Simulation summary

Task: estimate the GFN1-xTB (tight binding) result for In2GaAlN4 [Aem2].
Answer: energy relative to the I-4 order 8.158 meV/atom

Task: estimate the PBE+D4 result for defect stannite zinc thiogallate.
Answer: energy relative to the I-4 order 4.244 meV/atom

Q: What does PBE give for TiZrSrBaO6 [P4/n] (remark: doubtful: it includes the strain energy of another functional's geometry)?
A: The energy relative to the I-4 order is -3.990 meV/atom.

Q: What does LDA give for zinc indium sulfide [Fmm2] (remark: doubtful: it includes the strain energy of another functional's geometry)?
A: The energy relative to the I-4 order is -0.432 meV/atom.

Task: estimate the LDA result for AlGaAg2S4 [Aem2] (remark: doubtful: it includes the strain energy of another functional's geometry).
Answer: energy relative to the I-4 order 59.96 meV/atom